perovskite SrHfO3 with 1 Y substituting for Hf and 1 H interstitial per 8 formula units, most stable arrangement identified, P1 cell fully relaxed at 0 GPa / DD-PBE0 on r2SCAN+rVV10 geometries (remark: not checked against measurements) / theoretical band gap: 6.19 eV
w-AlN:In with In at 33.3% of cation sites, (0001) film under 0% biaxial strain, one quasirandom Al32In16N48 supercell, lowest of the unconstrained polarization-reversal paths found, 48 f.u. reversed / HSE06 on r2SCAN+rVV10 geometries / theoretical band gap (at the transition state): 2.79 eV
layered hexagonal (held flat) GaN with Ca on 16.7% of the cation sites and Zr on 16.7% of the cation sites, stress-free, one quasi-random Ga32Ca8Zr8N48 cell / HSE06 on r2SCAN+rVV10 geometries (remark: this method missed its lab check) / theoretical band gap (counting any defect levels): 2.25 eV
bilayer of H-WSTe (S-W-Te from the bottom) on WSe2 in AbA BcB stacking, site letters run upward, cations lowercase and anions uppercase, layers constrained to equal in-plane lattice constants / HSE06 on r2SCAN+rVV10 geometries (remark: not checked against measurements) / theoretical band gap: 1.08 eV
zinc-blende phase of Al0.75Sc0.25N in which beryllium substitution for 12.5% of the cations is compensated by vacancies on 4.17% of the nitrogen sublattice, stress-free, Al30Sc12Be6N46 SQS supercell, one configuration / PBEsol (remark: the same calculation in HSE06 missed its lab check) / theoretical band gap (counting any defect levels): 1.83 eV
rutile cell of 8 TiO2 formula units with 1 Ti replaced with Al and 1 H inserted interstitially, lowest-energy configuration found, (001) film under 0% biaxial strain, space group P1 / LDA (remark: not checked against measurements) / theoretical band gap: 2.15 eV
anatase TiO2 with 1 Lu for Ti and 1 Ta for Ti in 8 formula units, lowest arrangement found, stress-free, space group P2 / HSE06 on r2SCAN+rVV10 geometries (remark: not checked against measurements; its symmetry isn't settled; 4f levels left out) / theoretical band gap: 3.65 eV
polar orthorhombic (Pca21) HfO2 with Ti on 25% of the cation sites, zero stress, single Hf24Ti8O64 SQS, homogeneous polarization switching via the tetragonal phase / HSE06 on r2SCAN+rVV10 geometries (remark: the tetragonal structure is no minimum here, so the path may pass by others) / theoretical band gap (at the transition state): 4.52 eV
Zn/O co-substituted B1-Al0.75Sc0.25N (Zn on 4.17% of cation sites, O on 4.17% of anion sites), stress-free, Al34Sc12Zn2N46O2 SQS supercell, one configuration / r²SCAN (remark: the same calculation in HSE06 missed its lab check) / theoretical band gap (counting any defect levels): 2.16 eV
rutile TiO2 with 2 Y_Ti and 1 V_O per 8-f.u. cell, pseudomorphic (110) film on RuO2, lowest-energy arrangement identified, monoclinic Cm / HSE06 on r2SCAN+rVV10 geometries (remark: not checked against measurements; the rutile cell is partly reconstructed; for one orientation of the dopants) / theoretical band gap: 4.42 eV
monoclinic (P21/c) Hf0.75Zr0.25O2 with Sc on 6.25% of the cation sites and compensating vacancies on 1.56% of the O sites, stress-free, one quasi-random Hf23Zr7Sc2O63 cell / r²SCAN (remark: not checked against measurements) / theoretical band gap (counting any defect levels): 4.03 eV
rutile TiO2 with 2 Dy_Ti and 1 V_O per 16-f.u. cell, most stable arrangement identified, P1 cell fully relaxed at 0 GPa / DD-PBE0 on r2SCAN+rVV10 geometries (remark: not checked against measurements; the rutile cell is partly reconstructed; the rutile cell can't hold a distortion that may lower it; 4f levels left out) / theoretical band gap: 3.55 eV